Within r2SCAN, a Zn atom (neighbours O at 1.85, 1.88, 1.92 and 2.47 Å; nearest metal Ga at 2.94 Å; 3.18 Å from the defect) at interstitial H (charge +1; as a hydroxyl; nearest metals Ga at 2.4 Å, In at 2.7 Å, Zn at 2.9 Å, In at 2.9 Å and Zn at 3.2 Å) in amorphous InGaZnO4 of low density (4.75 g/cm³) (remark: such values missed their lab check; a learned potential made the glass) is found to have a zinc-67 quadrupolar coupling C_Q of 52.6 MHz and a quadrupole asymmetry parameter η of 0.30.